crystal	symmetry	case	method	remark	result
MnFeAl	P4/nmm	(100) surface, 7.0 Å film	rev-vdW-DF2	-	net moment 1.16 μB/atom
dicobalt diphosphate (Co2P2O7)	P21/c, monoclinic	(010) surface plane, 4.8 Å film	r²SCAN+rVV10	not the ground state	net moment 0.55 μB/atom
LiPtCaSr	Cm, monoclinic	-	PBEsol	-	density of states within about 0.4 eV of the Fermi level 0.558 states/eV per atom; energy of mixing from Sr2PtLi and Ca2PtLi in the R3m structure 0.827 meV/atom
Mo5VGe2	P-4m2, tetragonal	v(V)⁰ defect, 32-atom cell, from the pure elements	optB88-vdW	doubtful: it includes the strain energy of another functional's geometry	defect formation energy 2.27 eV